Ge2 Hf1 Te5 (Cmcm, no. 63) by r²SCAN+rVV10 -> mean electron effective mass 0.68 m_e
Li1 N2 Nb1 (P6₃/mmc, no. 194) by DFT (r2SCAN) -> mean electron effective mass 0.56 m_e
O4 Sn1 W1 (Cc, no. 9) by DFT (r2SCAN) -> mean electron effective mass 1.90 m_e
Ba1 Bi1 O6 Sr1 Ta1 (Pc, no. 7) by DFT (r2SCAN) -> mean electron effective mass 0.91 m_e
BaPb4S5 (I4/m) by r²SCAN+rVV10 -> mean electron effective mass 0.33 m_e
As2Kr (P63/mmc) by r²SCAN+D4 -> mean electron effective mass 0.34 m_e
Ba2 Lu1 Nb1 O6 (Fm-3m, no. 225) by DFT (r2SCAN) -> mean electron effective mass 0.76 m_e
Bi1 K1 Li6 O6 (R-3m, no. 166) by DFT (r2SCAN) -> mean electron effective mass 0.57 m_e
matlockite-type BaHBr by r²SCAN+rVV10 -> mean electron effective mass 0.52 m_e
Ba1 N1 Nb1 O2 (Pmc2₁, no. 26) by DFT (r2SCAN) -> mean electron effective mass 1.13 m_e
Al2 As2 Sr1 (R-3m, no. 166) by r²SCAN+rVV10 -> mean electron effective mass 0.34 m_e
H1 Na2 Sb1 Sr1 (Pmma, no. 51) by r²SCAN+rVV10 -> mean electron effective mass 0.52 m_e
K1 O2 Sb1 (C2/c, no. 15) by DFT (r2SCAN) -> mean electron effective mass 0.65 m_e
I1 O1 Sc1 (C2/m, no. 12) by r²SCAN+D4 -> mean electron effective mass 1.92 m_e
Bi4 I2 Ru1 (I4/m, no. 87) by r²SCAN+rVV10 -> mean electron effective mass 0.72 m_e
Ca3 Pb1 S4 (Cmmm, no. 65) by DFT (r2SCAN) -> mean electron effective mass 0.51 m_e